Calculated properties

Task: estimate the DFT-PBEsol result for a (111)-oriented surface of L12 Fe3Ni (8.0 Å thick film).
Answer: work function Φ 5.12 eV

Q: What does DFT-PBEsol give for a (11-20)-oriented surface of Cu-Ga-Al compound Cu2GaAl2 [P3m1] (6.2 Å thick film)?
A: The work function Φ is 4.55 eV.